DFT results

Q: What does HSE06 give for a nitrogen-site vacancy in wurtzite GaN (net spin 0 μB at charge +3 and 1 μB at charge +2) (remark: one charge is never the lowest (negative U); such energies were too low in their lab check)?
A: The vertical emission energy if radiative (electron capture at charge +3) is 1.77 eV and the vertical photoionization energy (hole release from charge +3) is 1.44 eV.

Q: What does HSE06 give for a silicon-site vacancy in zinc blende SiGe (an ordered alloy, net spin 1 μB at charge +1 and 0 μB at charge 0) (remark: the spin is unsure; a lower electronic state was found; such energies were too low in their lab check)?
A: The vertical emission energy if radiative (electron capture at charge +1) is 0.77 eV and the vertical photoionization energy (hole release from charge +1) is 0.32 eV.

Q: What does r²SCAN give for the complex formed by an interstitial hydrogen atom and an interstitial nitrogen atom in monoclinic HfO2 (space group P21/c) (net spin 1 μB at charge +1 and 0 μB at charge 0, in a metastable form at charge 0) (remark: one charge is never the lowest (negative U); the host also self-traps holes; such energies were too low in their lab check)?
A: The vertical emission energy if radiative (hole capture at charge 0) is 0.19 eV and the vertical photoionization energy (hole release from charge +1) is 2.83 eV.

Q: What does DD-r2SCAN give for an interstitial cobalt atom in diamond cubic Si (net spin 2 μB at charge +1 and 1 μB at charge 0) (remark: the spin is unsure; such values missed their lab check)?
A: The vertical emission energy if radiative (electron capture at charge +1) is 0.12 eV, the vertical photoionization energy (electron release from charge 0) is 0.32 eV, the vertical emission energy if radiative (hole capture at charge 0) is 0.83 eV and the vertical photoionization energy (hole release from charge +1) is 1.03 eV.

Q: What does HSE06 give for the complex formed by an interstitial hydrogen atom and an interstitial hydrogen atom in 4H-SiC (space group P63mc) (net spin 1 μB at charge -1 and 0 μB at charge -2) (remark: one charge is never the lowest (negative U); the pair isn't bound at some charges; such energies were too low in their lab check)?
A: The vertical emission energy if radiative (electron capture at charge -1) is 0.80 eV, the vertical photoionization energy (electron release from charge -2) is 2.17 eV, the vertical emission energy if radiative (hole capture at charge -2) is 0.97 eV and the vertical photoionization energy (hole release from charge -1) is 2.34 eV.

Q: What does DD-r2SCAN give for the complex formed by a gallium-site vacancy and an oxygen-site vacancy in ZnGaInO4 (space group P2/m) (with its cations ordered, on the O site with 2 Ga + 2 Zn neighbours at a mean 1.99 Å, net spin 2 μB at charge +1 and 1 μB at charge 0) (remark: one charge is never the lowest (negative U); such values missed their lab check)?
A: The vertical emission energy if radiative (electron capture at charge +1) is 1.21 eV, the vertical photoionization energy (electron release from charge 0) is 3.63 eV, the vertical emission energy if radiative (hole capture at charge 0) is 0.45 eV and the vertical photoionization energy (hole release from charge +1) is 2.87 eV.

Task: estimate the HSE06 result for a substitutional carbon impurity at the oxygen site in beta-Ga2O3 (on the O site with 3 Ga neighbours at a mean 1.87 Å, net spin 0 μB at charge 0 and 1 μB at charge -1) (remark: the host also self-traps holes; such energies were too low in their lab check).
Answer: vertical emission energy if radiative (hole capture at charge -1) 1.98 eV

Q: What does DD-r2SCAN give for a substitutional iron impurity at the silicon site in β-Si3N4 (net spin 5 μB at charge -1 and 4 μB at charge -2) (remark: such values missed their lab check)?
A: The vertical emission energy if radiative (electron capture at charge -1) is 1.98 eV, the vertical photoionization energy (electron release from charge -2) is 3.26 eV, the vertical emission energy if radiative (hole capture at charge -2) is 3.69 eV and the vertical photoionization energy (hole release from charge -1) is 4.97 eV.

Q: What does HISS give for a substitutional mercury impurity at the zirconium site in monoclinic ZrO2 (net spin 1 μB at charge -1 and 0 μB at charge -2) (remark: one charge is never the lowest (negative U); the host also self-traps holes; such values missed their lab check)?
A: The vertical emission energy if radiative (hole capture at charge -2) is 0.78 eV and the vertical photoionization energy (hole release from charge -1) is 2.96 eV.

Task: estimate the r²SCAN result for an oxygen-site vacancy in cubic Y2O3 (space group Ia-3) (net spin 0 μB at charge +2 and 1 μB at charge +1) (remark: such energies were too low in their lab check).
Answer: vertical emission energy if radiative (electron capture at charge +2) 1.43 eV and vertical photoionization energy (electron release from charge +1) 3.37 eV

Task: estimate the HSE06 result for the complex formed by a substitutional phosphorus impurity at the silicon site and an oxygen-site vacancy in quartz (SiO2) (space group P3221) (net spin 1 μB at charge +2 and 0 μB at charge +1, in a metastable form at charge +1) (remark: such energies were too low in their lab check).
Answer: vertical emission energy if radiative (electron capture at charge +2) 4.01 eV, vertical photoionization energy (electron release from charge +1) 7.72 eV, vertical emission energy if radiative (hole capture at charge +1) 0.10 eV and vertical photoionization energy (hole release from charge +2) 3.81 eV

Q: What does HSE06 give for substitutional rhodium in diamond-cubic Ge (net spin 1 μB at charge 0 and 0 μB at charge -1) (remark: such energies were too low in their lab check)?
A: The vertical emission energy if radiative (electron capture at charge 0) is 0.18 eV, the vertical photoionization energy (electron release from charge -1) is 0.54 eV, the vertical emission energy if radiative (hole capture at charge -1) is 0.25 eV and the vertical photoionization energy (hole release from charge 0) is 0.62 eV.

Task: estimate the HSE06 result for a substitutional sulfur impurity at the oxygen site in MgO (space group Fm-3m) (net spin 1 μB at charge +1 and 0 μB at charge 0) (remark: such energies were too low in their lab check).
Answer: vertical emission energy if radiative (electron capture at charge +1) 4.94 eV and vertical photoionization energy (hole release from charge +1) 1.60 eV

Q: What does r²SCAN give for a substitutional zinc impurity at the lanthanum site in hexagonal La2O3 (space group P-3m1) (net spin 2 μB at charge +1 and 1 μB at charge 0) (remark: the same atoms are lower as another defect; such energies were too low in their lab check)?
A: The vertical emission energy if radiative (electron capture at charge +1) is 3.17 eV.

Q: What does DD-r2SCAN give for Li on In's site in bixbyite In2O3 (space group Ia-3) (on the In site with 6 O neighbours at a mean 2.19 Å, net spin 1 μB at charge +1 and 0 μB at charge 0) (remark: the same atoms are lower as another defect; the host also self-traps holes; such values missed their lab check)?
A: The vertical emission energy if radiative (hole capture at charge 0) is 0.35 eV and the vertical photoionization energy (hole release from charge +1) is 2.39 eV.

Task: estimate the HISS result for a zinc-site vacancy in zincite (ZnO) (net spin 3 μB at charge +1 and 2 μB at charge 0) (remark: such values missed their lab check).
Answer: vertical emission energy if radiative (electron capture at charge +1) 1.51 eV and vertical photoionization energy (hole release from charge +1) 1.95 eV

Q: What does HSE06 give for a substitutional iridium impurity at the indium site in zinc blende InP (space group F-43m) (net spin 0 μB at charge +2 and 1 μB at charge +1) (remark: such energies were too low in their lab check)?
A: The vertical emission energy if radiative (electron capture at charge +2) is 0.85 eV, the vertical photoionization energy (electron release from charge +1) is 1.22 eV, the vertical emission energy if radiative (hole capture at charge +1) is 0.13 eV and the vertical photoionization energy (hole release from charge +2) is 0.50 eV.